{"formula": "monoclinic HfO2", "case": "Ti_Hf–Ba_Hf center, charge -1, spin 1/2, about C1 symmetry, nucleus: Ba with 8 O at 2.37 to 3.14 Å, part of the defect, 4.39 Å from the atom with the most spin", "xc": "r2SCAN on HSE06 geometries", "remark": "this charge is never the stable one; the isotropic part lacks core polarization", "isotropic ¹³⁷Ba hyperfine coupling a [MHz]": 55.6, "anisotropic ¹³⁷Ba hyperfine parameter b (A∥ = a + 2b) [MHz]": 16.1}